Calculated properties

[HSE06@PBE] Sr2PbO4-type Cd2SnO4: theoretical largest spacing between adjacent energy levels near the Fermi level = 1.811 eV, theoretical energy gap between occupied and unoccupied states = 1.811 eV
[r2SCAN+rVV10] bct C (I4/mmm), P(C) center, 1 in every 32 substituted: theoretical largest spacing between adjacent energy levels near the Fermi level = 2.098 eV, theoretical energy gap between occupied and unoccupied states = 0.000 eV; vs observed: undoped C (diamond, Fd-3m): band gap = 5.4 eV (0 K)
[PBE+D3(BJ)] WMoS3Te (P3m1), neutral Te(S) center (site 1 of 3), cell size N_atoms = 24: theoretical largest spacing between adjacent energy levels near the Fermi level = 0.445 eV, theoretical energy gap between occupied and unoccupied states = 0.445 eV
[B3LYP] ZrSnS3Se (P3m1): theoretical largest spacing between adjacent energy levels near the Fermi level = 1.615 eV, theoretical energy gap between occupied and unoccupied states = 1.615 eV
[DFT-PBE] Sc2GaAlO6 (R3), neutral Sc-on-Ga antisite, 40-atom cell: theoretical largest spacing between adjacent energy levels near the Fermi level = 4.346 eV, theoretical energy gap between occupied and unoccupied states = 4.346 eV
[r2SCAN+rVV10] K3AuGe4 (Pmmn), neutral Au(Ge) center (site 2 of 2), cell size N_atoms = 32 (remark: doubtful): theoretical largest spacing between adjacent energy levels near the Fermi level = 0.213 eV
[PBE+D3] KNO3 (R3m): theoretical largest spacing between adjacent energy levels near the Fermi level = 3.015 eV, theoretical energy gap between occupied and unoccupied states = 3.015 eV
[PBE0] GeBi2Te4 (R3m): theoretical largest spacing between adjacent energy levels near the Fermi level = 1.104 eV, theoretical energy gap between occupied and unoccupied states = 1.104 eV; vs observed: GeBi2Te4 (trigonal, R-3m): band gap = 0.19 eV